Calculated properties

With RPBE//r2SCAN+rVV10, we obtain for the reaction Ge2H6(g) → GeH3* + GeH3* (dissociative adsorption; GeH3 goes to the Ge atom and GeH3 to the Si atom) at two neighbouring rebonded atoms at a step's foot (bare Si and bare Ge) on otherwise hydrogen-terminated Si(001) 2x1 surface with rebonded SB-type steps (4.73 nm² cell) (remark: r2SCAN+rVV10 missed its lab check on barriers; other bonds change too; the product isn't quite the equation's) a reverse barrier of 1.15 eV. Calculations on O2 adsorbed on Si-terminated IrSi(011) (axes b < a < c) with rev-vdW-DF2 (remark: some starts fell apart, so it may be short-lived) yield a shortest bond from adsorbate O to surface Si of 1.72 Å and a O-O bond length within the adsorbate of 1.55 Å. Calculations on the reaction [C6H6N]* + Hf(MeCp)2Me2 → Me* + [C6H6N]Hf(MeCp)2Me (Hf(MeCp)2Me2 = dimethylbis(methylcyclopentadienyl)hafnium) at a full inhibitor layer of aniline (bound by aniline + OH* → C6H6N* + H2O; 4.2 per nm²), less one molecule per cell, on amorphous HfO2 with 6.7 OH per nm² (1.19 nm² cell) with r2SCAN+rVV10 (remark: not checked against measurements; one patch of a glass that a learned potential made) yield a reaction energy (from the separated reactants to the adsorbed products) of -0.53 eV and a reaction energy (from the separated reactants to the separated products) of 0.65 eV. Calculations on the gas-phase reaction AlH2(CH3) → Al(CH3) + H2 with r2SCAN-D4//PBE0-D3(BJ) (remark: the same calculation in ωB97M-V missed its lab check on main-group barriers) yield an activation enthalpy at 298 K (one step) of 262.5 kJ/mol. With LAK on r2SCAN geometries, we obtain for β-Ga2O3 (C2/m) with La on 8.33% of the Ga sites (3.2×10²¹ cm⁻³) (periodic array of neutral dopants, site beside 6 O, at the undoped r2SCAN lattice, no spin-orbit coupling) (remark: not checked against measurements) a band velocity relative to the undoped band's (corrected for the array's band folding, conduction band, at the level that one electron per dopant would reach) of 0.99, a spectral weight kept by the unfolded band (conduction band, at the level that one electron per dopant would reach) of 81 %, a share of the band on La (conduction band, at the level that one electron per dopant would reach) of 1.9 % and a share of the band on the replaced atom before doping (conduction band, at the level that one electron per dopant would reach) of 4.0 %. With LDA on r2SCAN+rVV10 geometries, we obtain for a free-standing slab model of the anatase (I41/amd) TiO2 (112) surface containing 6 cation layers (with 3 HF taken up on each face per 29 Å² cell) (remark: not checked against measurements; some molecules are loosely bound and turn easily; sensitive to the arrangement of H) a magnitude of the difference between its faces' vacuum levels of 0.01 eV. With PBE0-D3(BJ)//ωB97X-D3(BJ), we obtain for the gas-phase dissociation AlH(OSiH3) → Al(OSiH3) + H (remark: not checked against measurements) a bond dissociation energy at 0 K of 1.47 eV. With r2SCAN+rVV10 on rescaled r2SCAN geometries, we obtain for H trapped at a vacancy of Al in PtAl2 (platinum dialuminide) (Fm-3m, no. 225) (remark: not checked against measurements) a log10 of the vacancies per host atom needed to trap half of the H (100 °C) of -9.0, a log10 of the vacancies per host atom needed to trap half of the H (400 °C) of -5.2 and a log10 of the vacancies per host atom needed to trap half of the H (800 °C) of -3.4. Calculations on the gas-phase ion-pair formation e⁻ + BH(NMe2)2 → B(NMe2)2⁺ + H⁻ + e⁻ with B2GP-PLYP-D3(BJ)//ωB97X-D3(BJ) (remark: not checked against measurements) yield a thermochemical threshold energy at 0 K of 8.77 eV. Calculations on gaseous GeClI (name: chloroiodogermylene) with ωB97M-V without VV10//ωB97X-D3(BJ) yield a dipole moment of 1.93 D. Calculations on interstitial hydrogen near the SiO2/Si(110) heterointerface (0.0 Å into the Si from interface 2, bonded to 1 O at charge +1, bonded to 1 Si at charge -1) with HSE06 (remark: one site in one model; a charge may be bound only by the small cell; this method missed its lab check) yield an isotropic Si-29 hyperfine coupling of the atom with the most spin (charge state 0) of -282.1 MHz. Calculations on interstitial B at the intrinsic stacking fault on (111) in Au (gold) (Fm-3m, no. 225) with r2SCAN (VASP) yield a Bader charge of B (on the lowest site in the fault) of 0.4 e, a shortest B-Au distance (on the lowest site in the fault) of 2.184 Å, a Bader charge of B (far from the fault) of 0.5 e, a shortest B-Au distance (far from the fault) of 2.173 Å and a relaxation volume (far from the fault) of 10.9 Å³. With r2SCAN+rVV10, we obtain for the reaction [C2H3O2]* + Mo(MeCp)(CO)2(NO) → [C2H3O2]Mo(MeCp)(CO)(NO)* + CO (Mo(MeCp)(CO)2(NO) = dicarbonyl(methylcyclopentadienyl)(nitrosyl)molybdenum) at a full inhibitor layer of acetic acid (bound by AcOH → C2H3O2* + ½ H2; 7.4 per nm²) on bare tungsten(110) (1.48 nm² cell) (remark: not checked against measurements; an unconfirmed saddle) a transition-state energy (relative to the separated reactants) of 1.23 eV and an activation barrier (from the adsorbed state) of 1.76 eV. With optB88-vdW//rev-vdW-DF2, we obtain for Ti(N(CH3)2) adsorbed on Si-terminated C54-TiSi2(111) (remark: the same calculation in rev-vdW-DF2 missed its lab check) a formation energy (against Ti(s), CH4(g), NH3(g) and H2(g)) of 0.19 eV. Calculations on Mg2Cu (Fddd, no. 70) (averaged over orientations, single crystal with fully diffuse surfaces, with a the shortest axis and c the longest) with PBEsol + a Boltzmann size-effect model (remark: not checked against measurements; its bulk resistivity comes from a calculation that missed its lab check) yield a square-wire resistivity at 295 K (5 nm wide) of 32.3 μΩ cm, a square-wire resistivity at 295 K (10 nm wide) of 19.2 μΩ cm, a square-wire resistivity at 295 K (20 nm wide) of 12.5 μΩ cm and a square-wire resistivity at 295 K (50 nm wide) of 8.38 μΩ cm. Calculations on a Zn atom (neighbours O at 1.95, 2.00, 2.05 and 2.29 Å; nearest metal Ga at 2.75 Å; 1.85 Å from the defect) at an O vacancy (charge +1; the missing O was bonded to 1 Ga and 3 Zn; nearest metals Ga at 1.8 Å, Zn at 1.9 Å, Zn at 2.1 Å, Zn at 2.6 Å and Ga at 3.1 Å) in amorphous 1:3:6 indium-gallium-zinc oxide with LAK on r2SCAN geometries (remark: not checked against measurements; a learned potential made the glass; the isotropic part lacks core polarization; this form is never the stable one in HSE06) yield an isotropic ⁶⁷Zn hyperfine coupling of 226 MHz, a principal ⁶⁷Zn hyperfine value (smallest in size) of 216 MHz, a principal ⁶⁷Zn hyperfine value (middle in size) of 219 MHz and a principal ⁶⁷Zn hyperfine value (largest in size) of 243 MHz.